When aqueous Si-N acid hydrolysis of Si(NH2)3-NHSiF3 (SiN cluster model) with H3O⁺ (plus 3 explicit H2O, etchant conc. 1 M, proceeding associatively) is calculated with LC-ωPBE-D3(BJ)/SMD//B3LYP-D4 (remark: this method missed its lab check; the vibrations don't confirm a saddle), the free energy of the Si–O bond-forming transition state TS1 relative to the isolated reactants at 25 °C is 5.4 kJ mol⁻¹.

We ran PBE0-D3(BJ)/SMD//B3LYP-D4 on the aqueous cleavage of the Si-O bond of Si(OSiH3)F2-OSiH3 (a cluster model of SiO2) by F⁻ (3 further explicit waters, etchant at 1 mol/L, associative path) (remark: this method missed its lab check; in ωB97M-V/SMD it lies below a neighboring minimum, so is no barrier from that side) and found that its free energy of the Si–F bond-forming transition state TS1 relative to the isolated reactants at 25 °C is 27.1 kJ mol⁻¹.

When breaking of the Mo–O bond in the MoO3 model compound MoO2(OH)-OMoO2OH by the HO2⁻ ion (its O–O bond remaining unbroken) under aqueous conditions (3 additional explicit waters, etchant concentration 1 mol/L, via initial coordination of the entering group to the metal) is calculated with PBE0-D3(BJ)/SMD//B3LYP-D4 (remark: this method missed its lab check; the vibrations don't confirm a saddle; includes the metal's uptake of water; the metal may hold too few waters; forms with a further bridge, which can be much lower, were left out), the free energy of the Mo–O bond-forming transition state TS1 relative to the isolated reactants at 25 °C is -78.8 kJ mol⁻¹ and the free energy of the third transition state (Mo-O bond breaking) with respect to the isolated reactants at 25 °C is -59.2 kJ mol⁻¹.

When aqueous Ge-Si scission with HF as the etching species (Ge(SiH3)(OH)2-SiH3 cluster for SiGe) (plus 3 explicit H2O, etchant conc. 1 M, proceeding associatively) is calculated with ωB97M-V/C-PCM//B3LYP-D4 (remark: this method missed its lab check; in ωB97M-V/SMD it lies below a neighboring minimum, so is no barrier from that side), the relative Gibbs free energy of TS1 (Ge-F bond forming and 2 H transfers, 25 °C, separated reactants set to zero) is 48.0 kJ mol⁻¹ and the free energy of the third transition state (2 hydrogen transfers) relative to the isolated reactants at 25 °C is 143.6 kJ mol⁻¹.

When the H3PO4-promoted aqueous-phase hydrolysis of the Si-O linkage in the SiF3-OSi(OH)3 cluster representing SiO2 (plus 3 explicit H2O, etchant conc. 1 M, proceeding associatively) is calculated with LC-ωPBE-D3(BJ)/SMD//B3LYP-D4 (remark: this method missed its lab check; no saddle was found, so a constrained structure stands in for it), the free energy of the Si–O bond-forming transition state TS1 relative to the isolated reactants at 25 °C is 19.7 kJ mol⁻¹.

We ran PBE0-D3(BJ)/SMD//B3LYP-D4 on the cleavage of the Si–N bond of the silicon nitride cluster model Si(NHSiH3)3-NH2 by H2SO4 in aqueous solution (3 additional explicit water molecules, 1 M preassociated etchant, associative pathway) (remark: this method missed its lab check; in ωB97M-V/SMD it lies below a neighboring minimum, so is no barrier from that side) and found that its free energy of TS1 (Si–O formation with H transfer) relative to the isolated reactants at 25 °C is -4.2 kJ mol⁻¹.

When aqueous Si-Sn scission with OH⁻ as the etching species (SiF3-SnH3 cluster for SiGeSn) (plus 3 explicit H2O, etchant conc. 1 M, proceeding associatively) is calculated with ωB97M-V/SMD//B3LYP-D4 (remark: this method missed its lab check; no saddle was found, so a constrained structure stands in for it; in ωB97M-V/SMD it lies below a neighboring minimum, so is no barrier from that side), the free energy of TS1 (Si–O formation with H transfer) relative to the isolated reactants at 25 °C is 33.4 kJ mol⁻¹.

We ran LC-ωPBE-D3(BJ)/SMD//B3LYP-D4 on silicon–hydrogen bond scission in SiHF2-H on reaction with OH⁻ under aqueous conditions (plus 3 explicit H2O, etchant conc. 1 M, proceeding associatively) (remark: this method missed its lab check; no saddle was found, so a constrained structure stands in for it) and found that its free energy of TS1 (Si–O formation with H transfer) relative to the isolated reactants at 25 °C is 34.0 kJ mol⁻¹ and its free energy of the third transition state (Si–O bond forming, hydrogen transfer) with respect to the isolated reactants at 25 °C is 18.7 kJ mol⁻¹.

When the rupture of the B–O bond of BF2-OSi(OH)3 (a molecular model of borosilicate glass) by the OH⁻ anion in water (plus 3 explicit H2O, etchant conc. 1 M, proceeding associatively) is calculated with DLPNO-CCSD(T)/CBS//B3LYP-D4 plus ωB97M-V/SMD solvation (remark: this method missed its lab check; no saddle was found, so a constrained structure stands in for it), the relative Gibbs free energy of TS1 (B-O bond forming and 2 H transfers, 25 °C, separated reactants set to zero) is -20.5 kJ mol⁻¹ and the ΔG‡(TS2) with respect to the separated reactants for B–O bond scission at 25 °C is -17.2 kJ mol⁻¹.

We ran PBE0-D3(BJ)/SMD//B3LYP-D4 on aqueous Si-O scission with H2SO4 as the etching species (SiF3-OSiH3 cluster for SiO2) (3 additional explicit water molecules, 1 M preassociated etchant, associative pathway) (remark: this method missed its lab check; in ωB97M-V/SMD it lies below a neighboring minimum, so is no barrier from that side) and found that its free energy of the Si–O bond-forming transition state TS1 relative to the isolated reactants at 25 °C is 45.4 kJ mol⁻¹ and its Gibbs free energy of the second transition state (H transfer) relative to the separated reactants at 25 °C is 60.3 kJ mol⁻¹.

We ran ωB97M-V/C-PCM//B3LYP-D4 on SiF2-Si bond cleavage on model Si(100) (edge of a Si10 cage, H caps, etching species: HF, solvent: water) (plus 3 explicit H2O, etchant conc. 1 M, proceeding associatively) (remark: this method missed its lab check; in ωB97M-V/SMD it lies below a neighboring minimum, so is no barrier from that side) and found that its free energy of TS1 (Si–F formation with H transfer) relative to the isolated reactants at 25 °C is 39.2 kJ mol⁻¹.

When the aqueous cleavage of the Si-O bond of Si(OH)3-OSi(OH)3 (a cluster model of SiO2) by acid hydrolysis with H3O⁺ (1 further explicit water, etchant at 1 mol/L, associative path) is calculated with ωB97M-V/SMD//B3LYP-D4 (remark: this method missed its lab check; in ωB97M-V/SMD it lies below a neighboring minimum, so is no barrier from that side; with so few waters the separated reactants lie too high, so the etchant seems too reactive), the free energy of TS1 (Si–O formation with H transfer) relative to the isolated reactants at 25 °C is 71.2 kJ mol⁻¹.

We ran ωB97M-V/C-PCM//B3LYP-D4 on water attack on cluster-modeled GeO2 (Ge(OH)3-OGeH3) with Ge-O bond rupture in aqueous solution (pure water, 3 explicit water molecules added, via the associative pathway) (remark: this method missed its lab check; in ωB97M-V/SMD it lies below a neighboring minimum, so is no barrier from that side) and found that its free energy of the Ge–O bond-forming transition state TS1 relative to the isolated reactants at 25 °C is 33.4 kJ mol⁻¹, its free energy of the second transition state (2 hydrogen transfers) with respect to the isolated reactants at 25 °C is 69.0 kJ mol⁻¹ and its TS3 free energy referenced to the free reactants (H transfer, 25 °C) is 61.2 kJ mol⁻¹.

We ran ωB97M-V/SMD//B3LYP-D4 on the aqueous cleavage of the Si-O bond of Si(CH3)3-OSiH3 (a cluster model of a low-k organosilicate) by NH3 (3 further explicit waters, etchant at 1 mol/L, associative path) (remark: this method missed its lab check; in ωB97M-V/SMD it lies below a neighboring minimum, so is no barrier from that side) and found that its free energy of the Si–N bond-forming transition state TS1 relative to the isolated reactants at 25 °C is 70.0 kJ mol⁻¹.

When Si-N bond breaking by aqueous NH4⁺/HF2⁻ etchant in the Si nitride model cluster SiF3-N(SiH3)2 (3 additional explicit water molecules, 1 M preassociated etchant, associative pathway) is calculated with ωB97M-V/SMD//B3LYP-D4 (remark: this method missed its lab check; in ωB97M-V/SMD it lies below a neighboring minimum, so is no barrier from that side), the free energy of the Si–F bond-forming transition state TS1 relative to the isolated reactants at 25 °C is 28.1 kJ mol⁻¹.

We ran ωB97M-V/C-PCM//B3LYP-D4 on the aqueous oxidation of the Si-Si bond of Si(SiH3)(OH)2-SiH3 (a cluster model of silicon) by H2O2 with F⁻ (3 extra waters included explicitly, relative to the preassociated etchant at 1 M, multistep oxidation path) (remark: this method missed its lab check; in ωB97M-V/SMD it lies below a neighboring minimum, so is no barrier from that side) and found that its free energy of TS1 (Si–O formation with H transfer) relative to the isolated reactants at 25 °C is 49.0 kJ mol⁻¹.

When the SiHF-Si + HF2⁻ reaction in water (Si–Si cleavage, (100)-like edge of the H-capped Si10 cage) (plus 3 explicit H2O, etchant conc. 1 M, proceeding associatively) is calculated with LC-ωPBE-D3(BJ)/SMD//B3LYP-D4 (remark: this method missed its lab check; no saddle was found, so a constrained structure stands in for it), the free energy of the Si–F bond-forming transition state TS1 relative to the isolated reactants at 25 °C is 40.7 kJ mol⁻¹.

We ran r2SCAN-D4/SMD//B3LYP-D4 on the aqueous oxidation of the Si-H bond of SiH(SiH3)2-H (a cluster model of silicon) by H2O2 (3 further explicit waters, etchant at 1 mol/L, multistep oxidation) (remark: this method missed its lab check; in ωB97M-V/SMD it lies below a neighboring minimum, so is no barrier from that side) and found that its relative Gibbs free energy of TS1 (Si-O bond forming and 2 H transfers, 25 °C, separated reactants set to zero) is 89.2 kJ mol⁻¹.

We ran ωB97M-V/SMD//B3LYP-D4 on wet-chemical Si-Ge bond oxidation in native-oxide-capped SiGe (cluster model Si(OSiH3)3-GeH3) by aqueous HO2⁻ (3 additional explicit water molecules, 1 M etchant, stepwise oxidation) (remark: this method missed its lab check; no saddle was found, so a constrained structure stands in for it) and found that its free energy of the Si–O bond-forming transition state TS1 relative to the isolated reactants at 25 °C is 33.9 kJ mol⁻¹.

When the aqueous cleavage of the Si-O bond of SiF3-OSi(OH)3 (a cluster model of SiO2) by H3PO4 with H3O⁺ (3 further explicit waters, etchant at 1 mol/L, its parts already together, associative path) is calculated with ωB97M-V/SMD//B3LYP-D4 (remark: this method missed its lab check; in ωB97M-V/SMD it lies below a neighboring minimum, so is no barrier from that side), the free energy of TS1 (Si–O formation with H transfer) relative to the isolated reactants at 25 °C is 20.7 kJ mol⁻¹ and the Gibbs energy of the Si–O bond-forming transition state (TS2) at 25 °C measured from the reactants at infinite separation is 35.8 kJ mol⁻¹.

When the aqueous cleavage of the Sb-O bond of Sb(OH)2-OSb(OH)2 (a cluster model of the native oxide of a III-V compound of Sb) by acid hydrolysis with H3O⁺ (plus 3 explicit H2O, etchant conc. 1 M, proceeding associatively) is calculated with LC-ωPBE-D3(BJ)/SMD//B3LYP-D4 (remark: this method missed its lab check; in ωB97M-V/SMD it lies below a neighboring minimum, so is no barrier from that side; probably too high, as the hydronium must stay beside the bond), the free energy of the Sb–O bond-forming transition state TS1 relative to the isolated reactants at 25 °C is 17.9 kJ mol⁻¹.

When the aqueous cleavage of the Si-H bond of Si(SiH3)(CH3)(OH)-H (a cluster model of silicon with carbon) by F⁻ (3 further explicit waters, etchant at 1 mol/L, associative path) is calculated with ωB97M-V/SMD//B3LYP-D4 (remark: this method missed its lab check; in ωB97M-V/SMD it lies below a neighboring minimum, so is no barrier from that side), the free energy of the Si–F bond-forming transition state TS1 relative to the isolated reactants at 25 °C is 43.3 kJ mol⁻¹ and the TS3 free energy referenced to the free reactants (H transfer, 25 °C) is 66.2 kJ mol⁻¹.

We ran ωB97M-V/SMD//B3LYP-D4 on the oxidation of the Ge–H bond in the SiGe cluster model Ge(SiH3)2(OH)–H by HO2⁻ in water (3 additional explicit water molecules, 1 M etchant, stepwise oxidation) (remark: this method missed its lab check; no saddle was found, so a constrained structure stands in for it) and found that its free energy of the Ge–O bond-forming transition state TS1 relative to the isolated reactants at 25 °C is 26.6 kJ mol⁻¹.

We ran LC-ωPBE-D3(BJ)/SMD//B3LYP-D4 on the aqueous cleavage of the Ge-Si bond of GeH2(SiH3)-SiH3 (a cluster model of SiGe) by water (helped by NH3) (3 further explicit waters, etchant at 1 mol/L, direct path with no adduct) (remark: this method missed its lab check; no saddle was found, so a constrained structure stands in for it) and found that its Gibbs free energy of the first transition state (Ge–O formation, Ge–Si cleavage and H transfer) relative to the separated reactants at 25 °C is 162.6 kJ mol⁻¹.